Computed values

Cr3Ge (Pm-3n) was studied in r²SCAN+rVV10, where its atomic volume equals 11.7 Å^3/atom.

Within SevenNet-l3i5 (machine-learned potential), BaSiGe (P2/m) (1 + 1 superlattice) is found to have a compression modulus of 41 GPa.

Within PBEsol, tetragonal TaNb3Co4 (I4mm) is found to have an enthalpy of formation of -0.05 eV/atom.

rhombohedral NaLiPbGeBr3Cl3 (R3) (superlattice with a 1 + 1 repeat) was studied in PBEsol+D3, where its electron band mass equals 0.90 mₑ.

Within PET-OMAD-S (machine-learned potential), orthorhombic Hf4ZrTiN2 (Cmmm) (superlattice with a 2 + 2 repeat) is found to have an atomic volume of 16.6 Å^3/atom.

tetragonal MgMnSe2 (P4/mmm) (superlattice with a 3 + 3 repeat) was studied in r2SCAN (remark: not the ground state), where its maximum spin magnetic moment on a single atom equals 4.622 μB.

orthorhombic TiAg (Pmma) was studied in HISS, where its calculated electronic band gap equals 0.00 eV.

tetragonal YCoFeGe2 (I-4m2) was studied in r2SCAN, where its D(E) averaged from about 0.4 eV below to about 0.4 eV above E_F equals 0.562 states/eV per atom.